Computed values

[r2SCAN+rVV10] PdGeSe in F-43m, no. 216: formation energy = -0.20 eV per atom
[r²SCAN] TaCr2B4P in P-6m2, no. 187: formation energy = -0.52 eV per atom
[r2SCAN+U] RbPdCrF6 in Amm2: formation energy = -2.50 eV per atom
[r²SCAN] Na2BO2(OH) in Pnma, no. 62: formation energy = -2.03 eV per atom
[r2SCAN+rVV10] RbReF5 in P4/mmm, no. 123: formation energy = -2.56 eV per atom
[r²SCAN] Fe4Co3 in R-3m: formation energy = -0.17 eV per atom
[r²SCAN] EuCuIn4 in Cmcm, no. 63: formation energy = -0.37 eV per atom
[r²SCAN] NaPd2H2 in P-3m1, no. 164: formation energy = -0.20 eV per atom